DFT results

Task: estimate the r²SCAN+U result for Ni7O8 (P-3m1).
Answer: formation energy -1.11 eV/atom

Q: What does r2SCAN meta-GGA give for HfMnZn2 (Fm-3m)?
A: The formation energy is -0.15 eV/atom.

Q: What does r2SCAN meta-GGA give for o-zirconium(IV) nitride?
A: The formation energy is -1.81 eV/atom.

Q: What does r2SCAN meta-GGA give for AgAu₂AsS₄ (I-42m, No. 121)?
A: The formation energy is 0.02 eV/atom.

Q: What does r²SCAN+rVV10 give for Ca₂C (P4₂/mnm, No. 136)?
A: The formation energy is 0.22 eV/atom.

Task: estimate the r2SCAN meta-GGA result for CaSnSb2S6 (C2/c).
Answer: formation energy -0.69 eV/atom

Task: estimate the HSE06+D3 result for ordered Mg₃Sb₁.₅As₀.₅ (P3m1, No. 156).
Answer: formation energy -0.53 eV/atom

Task: estimate the r2SCAN meta-GGA result for ordered Ta₀.₆Nb₀.₄Ir₃ (R-3m, No. 166).
Answer: formation energy -0.72 eV/atom

Task: estimate the r²SCAN+rVV10 result for aluminum monoselenide (AlSe) (P6₃/mmc, No. 194) (nonmagnetic calculation).
Answer: formation energy -0.82 eV/atom

Q: What does r²SCAN+U give for MgHgNi₂O₄ (P-3m1, No. 164)?
A: The formation energy is -1.48 eV/atom.

Task: estimate the r²SCAN+rVV10 result for Mg₃ZrO₅ (Pc, No. 7).
Answer: formation energy -3.24 eV/atom

Task: estimate the r2SCAN meta-GGA result for Ti₂TaN₂ (C2/m, No. 12).
Answer: formation energy -1.56 eV/atom

Task: estimate the r²SCAN+rVV10 result for GaGeF₇ (P4₂/mmc, No. 131).
Answer: formation energy -2.63 eV/atom

Q: What does r²SCAN+rVV10 give for ordered Mg₀.₂₅Hg₀.₇₅O (P-1, No. 2)?
A: The formation energy is -1.04 eV/atom.

Q: What does r2SCAN meta-GGA give for BaAuInO₄ (P2₁/c, No. 14)?
A: The formation energy is -1.65 eV/atom.

Q: What does r²SCAN+U give for RuWO₄ (I4₁md, No. 109)?
A: The formation energy is -1.71 eV/atom.

Task: estimate the r²SCAN+rVV10 result for HgAlSiSb₃ (C222₁, No. 20).
Answer: formation energy 0.01 eV/atom

Task: estimate the r²SCAN+U result for Cr₂NbO₆ (P2₁, No. 4).
Answer: formation energy -2.52 eV/atom

Q: What does r2SCAN meta-GGA give for Ba2SnF8 (C2/m)?
A: The formation energy is -3.56 eV/atom.

Q: What does r²SCAN+U give for LiMgZnCoMn2O8 (Pmn21)?
A: The formation energy is -2.02 eV/atom.

Q: What does r2SCAN meta-GGA give for CsK₂LiGe₃Si (Pnma, No. 62)?
A: The formation energy is -0.29 eV/atom.

Task: estimate the r2SCAN meta-GGA result for Hf₂Nb₂Mn₆GaAl (P-3m1, No. 164).
Answer: formation energy -0.24 eV/atom

Q: What does r²SCAN+U give for Na₃Li₃Cu₅F₂₁ (P321, No. 150)?
A: The formation energy is -2.17 eV/atom.

Task: estimate the r2SCAN meta-GGA result for TiMoMnAl (F-43m, No. 216).
Answer: formation energy -0.18 eV/atom

Q: What does r2SCAN meta-GGA give for DyPtAu (P-62m)?
A: The formation energy is -1.07 eV/atom.

Task: estimate the r²SCAN+rVV10 result for TiTa₄Se₆S₂ (P6₃/mmc, No. 194).
Answer: formation energy -1.13 eV/atom

Q: What does r²SCAN+U+rVV10 give for CrRuSbO₇ (P2/c, No. 13)?
A: The formation energy is -1.53 eV/atom.

Q: What does r²SCAN+rVV10 give for Ti₂AuZnSb₃ (P6₃mc, No. 186)?
A: The formation energy is -0.20 eV/atom.

Q: What does r²SCAN+U give for Ni2Al6O11 (P1)?
A: The formation energy is -2.94 eV/atom.

Task: estimate the r2SCAN meta-GGA result for FeGa₂ (P4/mmm, No. 123).
Answer: formation energy -0.09 eV/atom

Task: estimate the r2SCAN meta-GGA result for InSi₃N₅ (Imm2, No. 44).
Answer: formation energy -0.85 eV/atom

Task: estimate the r²SCAN+rVV10 result for germanium diarsenide (GeAs₂) (P-42₁m, No. 113) (nonmagnetic calculation).
Answer: formation energy -0.04 eV/atom